Simulation summary

Calculations on MgLaSc2Pd4 (space group R-3m) with PET-OMAD-S (machine-learned potential) yield an elastic modulus C$_{44}$ of 27.57 GPa, an isotropic Poisson ratio (VRH) of 0.355, a polycrystalline longitudinal elastic wave velocity v$_l$ of 4.008 km/s, a transverse wave speed c$_T$ in a polycrystalline solid of 1.899 km/s and an elastic Debye temperature θ$_D$ of 237.9 K.